Calculated properties

- Sc₆CoRu (I4/mmm): DFT (r2SCAN) site moments (Co) 1.38 μB, site moments (Ru) 0.23 μB
- Nb₂CrSi₂ (P4/mbm): DFT (r2SCAN) site moments (Nb) -0.19 μB, site moments (Cr) 2.76 μB
- Rb₂CaNpO₄ (P2/m): r2SCAN+U site moments (Np) 2.59 μB
- RhPd14Pt (Amm2): DFT (r2SCAN) site moments (Rh) 1.40 μB, site moments (Pt) 0.58 μB